[r²SCAN] cubic Ga₃AlP₄ (P-43m, no. 215), point defect Cr_Al, ordered alloy: r_min(Cr–P), charge state q = -2 = 2.39 Å, Cr dopant offset from the lattice site at q = -2 = 0.01 Å
[binary-encounter-Bethe (BEB) theory on G0W0 levels//ωB97X-D3(BJ)] gaseous SiBrI, name: bromoiodosilylene (remark: not checked against measurements): total electron-impact ionization cross section Q_ion(70 eV) = 13.4 Å², total electron-impact ionization cross section Q_ion(100 eV) = 12.2 Å², total electron-impact ionization cross section Q_ion(200 eV) = 8.76 Å², total electron-impact ionization cross section Q_ion(500 eV) = 4.77 Å², total electron-impact ionization cross section Q_ion(1000 eV) = 2.80 Å²
[DD-PBE0 on HSE06 geometries] beta-Ga2O3 (C2/m), In on Ga's site next to Li on Ga's site, charge -1, spin 1/2, on the Ga site with 4 O at a mean 1.84 Å and the Ga site with 6 O at a mean 2.00 Å, about C1 symmetry, nucleus: O with 1 Ga at 1.98 Å, 1 Li at 2.00 Å and 1 In at 2.17 Å, with the most spin: a_iso(¹⁷O) = -46.4 MHz, axial component of the ¹⁷O hyperfine tensor, (A∥ − A_iso)/2 = -133 MHz, ¹⁷O CQ = -14.6 MHz, N↑ − N↓ in the atom's Voronoi cell = 0.908 electrons
[HSE06-D3(BJ)//r2SCAN+rVV10] GaN(10-10) with all outermost Ga and N atoms singly capped by F and H respectively, etch step *GaF + HF(g) → *GaF-F + H (on 1 N) (HF splitting its H-F bond), in-plane cell area of 0.99 nm² (remark: the saddle covers only a later part of the step): calculated thin-slab band gap including surface states at the transition state = 3.85 eV
[HSE06] Ge replacing Hf near the interface of an amorphous HfO₂ layer on amorphous SiO₂, 0.1 Å from interface 2 in a-HfO₂, coordinated by 7 O (remark: one site in one model; this method missed its lab check): isotropic hyperfine coupling constant A_iso of the 17O nucleus with the most spin density, charge state +1 = -53.5 MHz
[HSE06] HfO2 (Pca21), interstitial Fe (remark: a lower state may be missing; a charge may not be stable; the carriers may be the host's own; this method missed its lab check): most positive stable charge state = 5 e
[r2SCAN-D4/SMD//B3LYP-D4] Si–H oxidation in SiH₂(GeH₃)–H (SiGe model cluster) by ClO⁻(aq), 1 M etchant, +3 explicit H2O, multi-step oxidation (remark: this method missed its lab check; the change with temperature is unreliable; only the oxidant's O transfer was searched, and its Cl transfer may be much faster): log10 of the pseudo-first-order Eyring rate constant per bond in s⁻¹ at 80 °C and 1 mol/L etchant = 5.2
[PBEsol] Mn3 cluster on freestanding monolayer MoS₂ with one in 16 top S atoms missing, most stable configuration found, no reaction with the surface (remark: the same calculation in r2SCAN+rVV10 missed its lab check; rests on an intact structure that is metastable against reacting with the surface; the flat form isn't level): mean adsorption energy per atom relative to free atoms (positive = exothermic) = 2.99 eV
[ωB97M-V/SMD//B3LYP-D4] Si(SiH₃)₃-Br + OH⁻ (Si-Br cleavage in water, cluster model of halogen-etched Si), direct reaction in 1 M etchant without forming an adduct, 6 extra explicit solvent waters (remark: this method missed its lab check; the change with temperature is unreliable; rough, as its top isn't a saddle): activation free energy at 80 °C (largest rise from the reactants or any earlier minimum) = 39.2 kJ/mol, log10 of the pseudo-first-order Eyring rate constant per bond in s⁻¹ at 80 °C and 1 mol/L etchant = 7.1
[LDA] a bilayer of GaSe-type GaInSe2 (Se-Ga-In-Se from the bottom) sliding from AbbA BccB to AbbA CaaC stacking, sites lettered from the bottom, anions in capitals (remark: not checked against measurements): peak interlayer shear stress (out of AbbA BccB stacking) = 358 MPa
[r2SCAN on r2SCAN+rVV10 geometries] clean Al(111) surface, adsorbed product of the step BCl3 → BCl2* + Cl*, θ = 0.91 nm⁻² (remark: the product may have lower forms): work function after adsorption = 4.79 eV
[HSE06] tetragonal YPt₂Si₂ (I4/mmm, no. 139) (remark: not checked against measurements; the lattice has imaginary phonons at 295 K in one or more functionals): G/A (ballistic) across (001) = 0.744 ×10¹⁵ S/m², G/A (ballistic) across (100) = 0.609 ×10¹⁵ S/m², G/A (ballistic) across (110) = 0.587 ×10¹⁵ S/m², G/A (ballistic) across (101) = 0.645 ×10¹⁵ S/m², G/A (ballistic) across (111) = 0.611 ×10¹⁵ S/m², ⟨G/A⟩ in the ballistic limit, averaged over all plane normals = 0.665 ×10¹⁵ S/m²
[transition-state theory with Eckart tunneling on ωB97M-V//ωB97X-D3(BJ)] gas-phase formation of Rh(CH₂CHCH₂)₂(SiCl₃) and SiCl₃CH₂CHCH₂ from Rh(CH₂CHCH₂)₃ and Si₂Cl₆ by silylation (remark: not checked against measurements; part of the path wasn't followed, so the barrier may be higher): log10 of the per-collision reaction probability at 100 °C in the high-pressure limit = -22.0, log10 of the per-collision reaction probability at 200 °C in the high-pressure limit = -18.8, log10 of the per-collision reaction probability at 300 °C in the high-pressure limit = -16.7, log10 of the per-collision reaction probability at 400 °C in the high-pressure limit = -15.2
[r2SCAN ΔSCF on HSE06 geometries] 4H-SiC(1-100)/SiO₂ interface structure, O atom (bonded to 2 Si at 1.63 to 1.65 Å with an angle of 124°; 3.1 Å from the defect's centre; 0.3 Å into the amorphous SiO2 from the interface) at interstitial H (charge -1; 1.2 Å into the amorphous SiO2 from the interface) in a stack (remark: atoms' shifts narrowly missed their lab check; one small model of the interface; its carriers may lie in a trap of the stack's own; atoms move off their sites; the H stays a proton, with its electrons on the stack's own atoms): O 1s core-electron binding energy shift (ΔCEBE), zeroed at the interior average of the amorphous SiO₂ film without the defect = -0.99 eV
[vdW-DF2] MoCl₅ adsorption complex on clean Ta(110), associative (non-dissociative) adsorption at 0.81 nm⁻² (remark: the same calculation in r2SCAN+rVV10 missed its lab check; at best metastable, as a reacted form is lower in r2SCAN+rVV10): adsorbate binding energy Eb (more negative = stronger binding) = -5.89 eV
[ωB97X-D3(BJ)] gas-phase protolytic ligand exchange between NbBr₅ and CH₃CH(CH₃)OH forming Nb(CH₃CH(CH₃)O)Br₄ and HBr: Nb-O distance (new bond, first product) = 1.82 Å, Mayer's bond order for the new niobium-oxygen bond in the first-listed product = 1.18, Nb Hirshfeld charge (first product) = 0.68 e, length of the newly formed H–Br bond in the second product = 1.42 Å, BO_Mayer(H–Br) of the new bond in product 2 = 0.99
[r2SCAN+rVV10] a free-standing (001) film of 6 cation layers cut from polar orthorhombic (Pca21) ZrO2, polar axis c, with 2 NH3 taken up on each face per 27 Å² cell, faces named by its polarization as cut (remark: not checked against measurements; the lowest empty level may be a vacuum state; the film left that phase as it relaxed, and what it became depends on the search; sensitive to the arrangement of H; the k-mesh can miss a band edge): electron affinity (EA) on the face with negative polarisation charge = 0.47 eV, calculated E_gap (counting any surface states) = 3.9 eV
[LDA on r2SCAN+rVV10 geometries] shorted metal-ferroelectric-metal structure of Pca2_1 HfO₂(001) with W(110) as top and bottom electrodes, monodomain film of 10 cation layers, body-centered cubic tungsten strained to match it, abrupt interfaces, cubic fluorite as the nonpolar reference (remark: not checked against measurements): out-of-plane electric field in the film (negative when opposite to the polarization) = 1.9 MV/cm
[RPBE on rescaled r2SCAN geometries] added argon atom in amorphous W₂N, in one cell, at the most stable site, with nearby atoms W 2.63, N 2.65, N 2.70, N 2.70, N 2.77, N 2.80, N 2.85, W 3.04, W 3.09, W 3.26, W 3.30, W 3.32, W 3.33 Å away, without zero-point energy (remark: not checked against measurements; a site's energy may be too low, if the glass itself settled; a most stable site has a host atom moved to another place, and a lower one may have been missed; a learned potential made the glass): insertion energy at the most favourable site per atom, with respect to Ar gas = 4.27 eV
[a mean-field microkinetic model on optB88-vdW//rev-vdW-DF2 (worse than guessing on published processes)] thermal ALD Ni from the aminoalkoxide Ni(dmap)2 with subsequent HCHO exposures on Ni(111), doses: 10 Pa for 2 s then 100 Pa for 10 s, with 5 s purges, dmap: 1-dimethylamino-2-propoxide (remark: this model missed its lab check; the model has no sink for the precursor's carbon, so any that stays limits growth; no growth of Ni, with solid C favoured; that may be false, as this functional puts deposition too far uphill): net Ni GPC at 100 °C = 0.00 atoms/nm²
[B2GP-PLYP-D3(BJ)//ωB97X-D3(BJ)] gaseous AsMe2(OtBu), name: (tert-butoxy)dimethylarsine (remark: not checked against measurements; the ion is at best metastable): EA_ad = -0.65 eV, vertical photodetachment energy of the anion = 1.05 eV
[PBEsol ΔSCF on HSE06 geometries] non-crystalline HfO₂ layer over a non-crystalline Al₂O₃ underlayer, Al atom (bonded to 3 O at 1.78 to 1.89 Å and 1 Hf at 3.10 Å; 1.4 Å from the defect's centre; at the interface) at an O vacancy (charge 0; 0.1 Å into the amorphous Al2O3 from the interface) in a stack (remark: atoms' shifts narrowly missed their lab check; one small model of the interface; a lower structure may be missing; the frozen core made Al's shifts 12% off in test molecules): Al 2p core-level shift relative to the same atom in the defect-free structure = -0.83 eV, initial-state contribution to the Al 2p core-level shift relative to the same atom without the defect = -0.20 eV, final-state term of ΔEB(Al 2p) relative to the same atom in the defect-free model = -0.63 eV
[PBEsol on rescaled r2SCAN geometries] trigonal Ta₂N (P-3m1, no. 164), free-standing 1.08 nm diameter [2-1-10] nanowire, Ta₁₄N₇ per period, 21 atoms in total (remark: not checked against measurements): excess energy with respect to bulk at 0 K = 0.951 eV/atom, effective surface energy γ_eff at 0 K (excess energy per nominal area) = 3.10 J m⁻²
[HSE06 on r2SCAN geometries] amorphous In-Ga oxide (In:Ga = 1:2), O atom (bonded to 1 In and 2 Ga; 3.44 Å from the defect) at interstitial H (charge -1; as H on metal; nearest metals Ga at 1.7 Å, In at 1.9 Å, In at 2.4 Å, Ga at 2.9 Å and Ga at 3.4 Å) (remark: such values missed their lab check; a learned potential made the glass; usually not the lowest form at this charge): C_Q(¹⁷O) = 5.17 MHz